Calculated properties

Task: estimate the GGA-PBEsol result for oxygen in an interstitial position (O_i) in GaTi8C4 (space group I4/m, #87).
Answer: Eb of one added O atom 4.97 eV, relaxation volume of one O interstitial 0.4 Å^3 and Δμ_tot of the cell upon incorporation of a single O atom 0.00 μB

Task: estimate the r²SCAN result for interstitial oxygen (O_i) in RuZr3O (space group Cmcm, #63).
Answer: Eb of one added O atom 4.02 eV, relaxation volume of one O interstitial 8.2 Å^3 and Δμ_tot of the cell upon incorporation of a single O atom 0.00 μB